DFT results

We ran transition-state theory on HSE06-D3(BJ)//r2SCAN+rVV10 on H2 adsorbed on amorphous HfO<sub>2</sub> surface with 6.7 OH groups per nm² after bis(ethylcyclopentadienyl)ruthenium reacts with O-H* to form O-Ru(EtCp)* and release ethylcyclopentadiene (surface cell area 1.19 nm², p = 10 Pa) (remark: not checked against measurements; one patch of a glass that a learned potential made; the adsorbed molecule has a nearly broken bond; the reference surface relaxed to a lower form) and found that its log10 θ<sub>eq</sub> of the intact molecule at 250 °C, neglecting reactions is -8.9. When HfCl4 adsorbed on a full inhibitor layer of (dimethylamino)trimethylsilane (bound by SiMe3(NMe2) → SiC5H14N* + ½ H2; 2.0 per nm²) on bare W(110) slab (surface cell area 1.48 nm², p = 10 Pa) is calculated with transition-state theory on optB88-vdW//r2SCAN+rVV10 (remark: not checked against measurements; it binds more strongly between the inhibitors; with estimated vibrations), the log10 θ<sub>eq</sub> of the intact molecule at 250 °C, neglecting reactions is -8.5.